First-principles data

According to r²SCAN+rVV10, TlBi3Te2I6 (space group C2) has a compression modulus of 12 GPa.
According to DFT (r2SCAN), TiCoB4 (space group Pbam) has a compression modulus of 265 GPa.
At the r²SCAN+U level, BaNiO₂ (space group Cmcm) shows a compression modulus of 85 GPa.
At the DFT (r2SCAN) level, Hf₄InGaC₂ (space group Pmma) shows a compression modulus of 143 GPa.